With hybrid DFT (HSE06), we obtain for Mg2NF (Pmma) a computed band gap of 2.7 eV. With HSE06, of the electrons alone, at long wavelengths, we obtain for Rb2NaY(BO3)2 (P-3m1) a birefringence of 0.092 and a refractive index of 1.657. With PBEsol, with the gap widened to HSE06's, we obtain for beryllium imide (P4/nmm) (carriers: electrons) an electronic permittivity with the gap widened to HSE06's of 3.0 and a static permittivity with the gap widened to HSE06's of 5.1. Calculations on zinc-blende GeSi (F-43m) with DFT (r2SCAN) yield a formation energy of 0.0 eV per atom.